{"formula": "SSe₂TeZn₄", "sg": "I-42m", "xc": "MACE-MPA-0+D3(BJ) (machine-learned potential)", "formation energy from the elements [eV per atom]": -0.64}
{"formula": "Ta2NbVS8", "sg": "Pmm2", "xc": "TM", "remark": "doubtful: it includes the strain energy of another functional's geometry", "formation energy from the elements [eV per atom]": -1.12}
{"formula": "CsK2LiCl4", "sg": "Cmmm", "xc": "MACE-MPA-0 (machine-learned potential)", "formation energy from the elements [eV per atom]": -1.95}
{"formula": "AgAuCuZn", "sg": "F-43m", "xc": "HSE", "remark": "doubtful: it includes the strain energy of another functional's geometry", "formation energy from the elements [eV per atom]": -0.11}
{"formula": "Pb₅Si₃", "sg": "Pm", "xc": "HSE", "formation energy from the elements [eV per atom]": 0.45}
{"formula": "AgSnZn", "sg": "P6₃mc", "xc": "AM05", "formation energy from the elements [eV per atom]": 0.14}
{"formula": "F₆NO₂Pt", "sg": "Cmmm", "xc": "DFT-LDA", "remark": "doubtful: it includes the strain energy of another functional's geometry", "formation energy from the elements [eV per atom]": -1.18}
{"formula": "Mg₂Ni₃Sc", "sg": "P4/mmm", "xc": "GGA-PBEsol", "formation energy from the elements [eV per atom]": -0.25}
{"formula": "ZrTiSb2O", "sg": "C2/m", "xc": "GGA-PBEsol", "formation energy from the elements [eV per atom]": -1.20}
{"formula": "S₂Se₄W₂Zr", "sg": "P-3m1", "xc": "r²SCAN", "remark": "doubtful: it includes the strain energy of another functional's geometry", "formation energy from the elements [eV per atom]": -0.73}
{"formula": "CaPPt₃", "sg": "I4mm", "xc": "r²SCAN", "formation energy from the elements [eV per atom]": -0.95}
{"formula": "Ga₃InO₈Zn₂", "sg": "R-3m", "xc": "GGA-PBEsol", "formation energy from the elements [eV per atom]": -1.76}
{"formula": "Fe₆MoSi₄W", "sg": "I4/mmm", "xc": "r²SCAN", "formation energy from the elements [eV per atom]": -0.10}
{"formula": "Cs₂HgI₆Sn", "sg": "R-3", "xc": "r²SCAN", "formation energy from the elements [eV per atom]": -1.13}
{"formula": "Nb3V3C5N", "sg": "P4/mmm", "xc": "MACE-MPA-0 (machine-learned potential)", "formation energy from the elements [eV per atom]": -0.53}
{"formula": "MoNb₂Ru", "sg": "Fm-3m", "xc": "GGA-PBEsol", "formation energy from the elements [eV per atom]": -0.24}
{"formula": "Nb₂Pd₃PtTi₆", "sg": "I4mm", "xc": "GAM", "formation energy from the elements [eV per atom]": -0.30}
{"formula": "AuLaZn", "sg": "P-6m2", "xc": "r²SCAN", "formation energy from the elements [eV per atom]": -0.72}
{"formula": "BeCd₃S₄", "sg": "I-42m", "xc": "SCAN", "remark": "doubtful: it includes the strain energy of another functional's geometry", "formation energy from the elements [eV per atom]": -0.90}
{"formula": "AgGaMn", "sg": "P6₃/mmc", "xc": "HSE", "remark": "doubtful", "formation energy from the elements [eV per atom]": -0.06}
{"formula": "Al₄Ga₂GeLa₄Sn", "sg": "Imm2", "xc": "r²SCAN", "formation energy from the elements [eV per atom]": -0.72}
{"formula": "CaAu2Ge2", "sg": "I4/mmm", "xc": "PBEsol+D3(BJ)", "formation energy from the elements [eV per atom]": -0.50}
{"formula": "K₃NaO₁₀S₄", "sg": "Pm", "xc": "r2SCAN+D3(BJ)", "formation energy from the elements [eV per atom]": -1.73}
{"formula": "CGaSc₂Y", "sg": "P4/mmm", "xc": "r²SCAN", "formation energy from the elements [eV per atom]": -0.75}
{"formula": "Ca₄ClIN₂", "sg": "R-3m", "xc": "GGA-PBEsol", "formation energy from the elements [eV per atom]": -1.51}
{"formula": "K₂NbO₆Ru", "sg": "Fm-3m", "xc": "MACE-MPA-0 (machine-learned potential)", "formation energy from the elements [eV per atom]": -1.96}
{"formula": "AuBiCsLi", "sg": "Ama2", "xc": "r²SCAN", "formation energy from the elements [eV per atom]": -0.45}
{"formula": "AgC₂K", "sg": "P4/mmm", "xc": "vdW-DF2", "formation energy from the elements [eV per atom]": -0.02}
{"formula": "Li₂O₄RhY", "sg": "P2/m", "xc": "optB88-vdW", "formation energy from the elements [eV per atom]": -2.37}
{"formula": "AgCuIn₂Te₄", "sg": "I-42m", "xc": "DFT-LDA", "formation energy from the elements [eV per atom]": -0.21}
{"formula": "AgK₂O₄Sb", "sg": "I-4", "xc": "r²SCAN", "formation energy from the elements [eV per atom]": -1.36}
{"formula": "Cd₂SSeTeZn", "sg": "Cc", "xc": "r²SCAN", "formation energy from the elements [eV per atom]": -0.73}